Simulation summary

formula	space group	experiment	method	result
hafnium iron phosphide HfFe2P2	Pnma	-	r2SCAN	computed least direct gap 0.34 eV
LiAlSi2O6	C222	LiAlSi2O6 (α spodumene, C2/c): formation enthalpy -730.1 kcal/mol (298 K)	r2SCAN	formation energy -3.03 eV per atom
potassium sodium phosphide KNa2P	Fm-3m	-	DD-RSH-CAM	computed excess of the least direct gap over the band gap by DD-RSH-CAM 0.00 eV
potassium manganese fluoride K2Mn3F6	C2/m	-	r²SCAN+U	magnetic moment 0.00 μB per atom
LiH2PO4	C222	LiH2PO4 (Pna21): density 2.03 g/cm³	r²SCAN+D4	density 2.30 g/cm³
thallium gold sulfide TlAuS	Cmcm	-	vdW-DF3-opt2	volume 26.7 Å³ per atom
Cd2AsCl	P-4m2	-	r2SCAN	magnetic moment 0.00 μB per atom
molybdenum chloride MoCl4	Cmmm	-	r²SCAN+rVV10	magnetic moment 0.40 μB per atom
calcium cadmium sulfide Ca2CdS3	P-3m1	-	r²SCAN+rVV10	magnetic moment 0.00 μB per atom
sodium calcium tungsten oxide Na3Ca2WO6	C2/m	-	r²SCAN+U	density 4.68 g/cm³; energy above competing phases 30 meV/atom
rubidium silver iron chloride Rb2AgFeCl6	R-3m	-	r²SCAN+U+rVV10	formation energy -1.50 eV per atom
rubidium lead oxide Rb2Pb2O3	I213	-	derived from G0W0@HSE06	widening of HSE06's gap by G0W0 0.91 eV
potassium manganese sulfide K2Mn3S4	Ibam	-	r2SCAN	magnetic moment 1.67 μB per atom
cesium gold selenide CsAuSe	Cmcm	-	HSE06	magnetic moment 0.00 μB per atom
orthorhombic SrHfO3	Pnma	-	DD-r²SCANH with spin-orbit coupling	excess of the least direct gap over the band gap by DD-r2SCANH 0.00 eV
scandium zirconium chloride ScZr3Cl4	C2/m	-	r²SCAN+D4	volume 22.9 Å³ per atom
nickel oxide Ni3O4	Cmmm	-	HSE06	magnetic moment 0.00 μB per atom
LiZrIrPb	F-43m	-	HSE06	computed band gap 2.00 eV
strontium tin hydride Sr3SnH2	Cmcm	-	r²SCANh	formation energy -0.72 eV per atom
SbSBr	P3m1	-	r²SCAN+D4	magnetic moment 0.00 μB per atom
copper platinum oxide CuPtO2	Pmna	-	PBE	density 9.88 g/cm³; energy above competing phases 2 meV/atom; cohesive energy 4.31 eV/atom
Al3O3(PO4)	R3m	-	r2SCAN	formation energy -3.05 eV per atom
Sc(OH)2Br	Pcca	-	r²SCAN+rVV10	volume 14.1 Å³ per atom
LiAs5O12	P21/m	-	r²SCANh	density 4.91 g/cm³; energy above competing phases 39 meV/atom